First-principles data

MgPdRhSc, film, in (110) orientation,, thickness ≈ 11 Å, Li substituted for the outermost Mg | HISS | density of states within about 0.2 eV of the Fermi level: 0.367 states/eV per atom